| compound | symmetry | system | functional | remark | result |
|---|---|---|---|---|---|
| Zr-Ti-Pt compound ZrTi2Pt9 | P-3m1, no. 164 | - | MACE-MPA-0 (machine-learned potential) | - | ΔEf -0.9 eV per atom |
| SnGe14Si | P3m1 | neutral Si-on-Sn antisite, 64-atom cell, from the pure elements | optB88-vdW | doubtful: it includes the strain energy of another functional's geometry | energy of formation -0.5 eV |
| Ta-Nb-Mo compound TaNb2Mo3 | Amm2, no. 38 | (010) slab, t_film = 4.8 Å | MS-B86bl | doubtful: it includes the strain energy of another functional's geometry | E_surf 3.1 J m-2 |
| Hf3Ru2Pd | P4/mmm | - | PBEsol | - | lowest optical phonon frequency at Γ (imaginary shown as negative) 64.72 cm⁻¹ |